Computed values

fcc metallic rhodium, diffusion of the Ga_{Rh}-V_{Rh} complex, path: the lowest for long-range travel by RPBE (remark: the same calculation in PBEsol missed its lab check) => minimum eigenvalue of ΔPij = Pij(saddle) − ⟨Pij(ground state)⟩, averaged over orientations, P being the elastic dipole tensor (positive for expansion) 0.3 eV, middle eigenvalue of ΔP = P_saddle − ⟨P_ground state⟩, with ⟨ ⟩ the average over orientations (positive for lattice expansion) 0.3 eV, highest principal value of the activation elastic dipole tensor (saddle point minus orientation-averaged ground state, positive for expansion) 10.2 eV
α-quartz germanium oxide in P3_121, diffusion of interstitial Li, path: the lowest for long-range travel along one line, charge +1 by r²SCAN (remark: not checked against measurements) => minimum eigenvalue of ΔPij = Pij(saddle) − ⟨Pij(ground state)⟩, averaged over orientations, P being the elastic dipole tensor (positive for expansion) -1.2 eV, middle eigenvalue of ΔP = P_saddle − ⟨P_ground state⟩, with ⟨ ⟩ the average over orientations (positive for lattice expansion) -1.0 eV, highest principal value of the activation elastic dipole tensor (saddle point minus orientation-averaged ground state, positive for expansion) 2.4 eV
β-trisilicon tetranitride in P6_3/m, diffusion of interstitial Mg, path: the lowest for long-range travel along one line, charge +2 by HSE (remark: not checked against measurements) => minimum eigenvalue of ΔPij = Pij(saddle) − ⟨Pij(ground state)⟩, averaged over orientations, P being the elastic dipole tensor (positive for expansion) -0.6 eV, middle eigenvalue of ΔP = P_saddle − ⟨P_ground state⟩, with ⟨ ⟩ the average over orientations (positive for lattice expansion) 0.5 eV, highest principal value of the activation elastic dipole tensor (saddle point minus orientation-averaged ground state, positive for expansion) 0.5 eV
wurtzite beryllia in P6_3mc, diffusion of interstitial Cl, path: the lowest for long-range travel, charge -1 by HSE (remark: a rival form or path lies close; not checked against measurements) => minimum eigenvalue of ΔPij = Pij(saddle) − ⟨Pij(ground state)⟩, averaged over orientations, P being the elastic dipole tensor (positive for expansion) -7.0 eV, middle eigenvalue of ΔP = P_saddle − ⟨P_ground state⟩, with ⟨ ⟩ the average over orientations (positive for lattice expansion) -3.3 eV, highest principal value of the activation elastic dipole tensor (saddle point minus orientation-averaged ground state, positive for expansion) 14.3 eV